DFT results

Calculations on Ti4TaCrSi4 in P3m1 with r²SCAN (remark: doubtful) yield a formation energy of 0.08 eV atom⁻¹.
Calculations on Al3B4N6As in R3m (+1.6% biaxial strain in the (0001) plane) with HSE06 yield a computed electronic band gap of 0.00 eV.
Calculations on U2N2S in P-3m1 with r²SCAN (remark: doubtful) yield a V/N of 17.0 A^3/atom.
Calculations on Na3VTe4 in R3m with PBEsol+DMFT yield a largest screened d-shell local moment in the paramagnetic phase of 0.105 μB and a max. instantaneous d moment of 1.840 μB.
With PBEsol, we obtain for MoVPt2Se8 in P2 a mean density of states in a window of roughly ±0.4 eV centred on E_F of 0.390 states/eV per atom, an electron spin polarization in an energy window around E_F of -10.74 % and a largest local spin magnetic moment μ_spin of 1.130 μB.
Calculations on C8H10N2Se6 in P1 with HSE06+D3(BJ) yield a computed electronic band gap of 0.34 eV.
With PET-MAD-S 1.6+D3(BJ) (machine-learned potential), we obtain for Ga3Al3Sb2PAs3 in Cm (uniaxial strain ∥ [100]: -1.5%) an energy relative to the unstrained structure of 1.759 meV/atom and an axial stress under uniaxial loading (tensile positive) of -1.536 GPa.
With r²SCAN, we obtain for Hg2ZnSb2 in P3m1 (+0.5% biaxial strain in the (0001) plane) a V/N of 26.3 A^3/atom.
With HSE06, we obtain for Cd3ZnSTeSe2 in Amm2 a computed minimum direct band gap of 0.909 eV.
With rev-vdW-DF2, we obtain for CuGeOS in P4/nmm a formation energy of -0.59 eV atom⁻¹.
Calculations on C4H9N in P2_1/c (strained +4.5% in shear between [100] and [010]) with r2SCAN+rVV10 (remark: doubtful: the cell may not be fully relaxed) yield a computed minimum direct band gap of 4.508 eV.
With EAM (force field), we obtain for Fe5Ni6Al in Immm a V/N of 11.7 A^3/atom.
Calculations on NaGaP in C2/m with TM yield a hole effective mass m_h* harmonically averaged over directions of 0.601 mₑ.
Calculations on CsSbH in C2/m with SCAN (remark: doubtful: it includes the strain energy of another functional's geometry) yield a formation energy of -0.30 eV atom⁻¹.
Calculations on MgB2GeN4 in I-42m with PBEsol (remark: without LO-TO splitting) yield a top zone-centre optical mode of 926 cm-1.
Calculations on W6CoPtNi4 in Amm2 (ε_biax = -4.5% in the (100) plane, all other strains zero) with r2SCAN+SOC yield a mean density of states in a window of roughly ±0.4 eV centred on E_F of 0.693 states/eV per atom.